First-principles data

MoB2 [Pmmn] | TM | E_f: -0.4 eV/atom; vs measured: MoB2 (phase not stated): formation enthalpy -23 kcal/mol, or -0.332 eV/atom (298 K)
Zr4Cr [R-3m] | DFT-PBEsol (remark: without LO-TO splitting) | highest-frequency Γ mode without LO–TO splitting: 199 cm⁻¹
InAl3P2SbAs [Amm2] | DFT-PBEsol | lowest Γ-point phonon frequency excluding acoustic modes (imaginary reported as negative): 21.23 cm⁻¹
In2Ga3BP6 [Pmm2] | DFT-r2SCAN | me*: 0.35 m_0
Bi3InO [Pm-3m] | DFT-PBEsol | calculated VBM–CBM gap: 0.0 eV
ordered AuMg0.5Zn0.5 [P4/mmm] | DFT-HSE06 | E_f: -0.4 eV/atom
SnP [C2/m] | SCAN+rVV10 | volume: 26 Å^3/atom
BeCd3STe3 [R3m] | DFT-r2SCAN | direction-averaged hole mass mh (harmonic mean): 0.278 m_0
SmIr2Ge2 [I4/mmm] | DFT-PBEsol | volume: 18 Å^3/atom
CsNa2BiBr6 [R3] | r2SCAN+D3(BJ)-ATM | me*: 1.12 m_0
Ti2NbSi2 [P4/mbm], under uniaxial strain of +1.5% in the [110] direction | HSE12s+SOC | electronic density of states near the Fermi level (within about 0.2 eV): 0.355 states/eV per atom | E_strain: 3.043 meV per atom | uniaxial stress σ (positive in tension): 4.375 GPa
Cu2Ag2SnSb [P4mm] | DFT-r2SCAN | calculated VBM–CBM gap: 0.0 eV